Simulation summary

We ran r²SCAN on r²SCAN+rVV10 geometries on an m-Hf0.5Zr0.5O2 (-111) slab in vacuum (P21/c, 6 cation layers) (Hf and Zr in alternate planes, bare, doped with 2 N for O and 1 O vacancy per 44 Å² cell, dopants in the outermost cation layer) (remark: not checked against measurements) and found that its N dopant formation energy with NH3 as the source and H2O as the sink is 2.753 eV per N and its dopant-induced shift in the vacuum-level step ΔE_vac (dopant side minus far side) is -0.92 eV. We ran r²SCAN+rVV10 on a free-standing (100) slab of polar orthorhombic (Pca21) HfO2 with 6 cation layers (polar axis c, 1×2 cell, bare, doped with 2 N for O and 1 O vacancy per 51 Å² cell, dopants in the second cation layer) (remark: not checked against measurements) and found that its N dopant formation energy with NH3 as the source and H2O as the sink is 3.219 eV per N and its dopant-induced shift in the vacuum-level step ΔE_vac (dopant side minus far side) is 0.24 eV. When a free-standing (100) slab of polar orthorhombic (Pca21) ZrO2 with 6 cation layers (polar axis c, 1×2 cell, bare, doped with 2 N for O and 1 O vacancy per 51 Å² cell, dopants in the outermost cation layer) is calculated with one-shot HSE06 on r²SCAN+rVV10 orbitals and geometries (remark: not checked against measurements; the doped film is only metastable), the N dopant formation energy with NH3 as the source and H2O as the sink is 2.673 eV per N.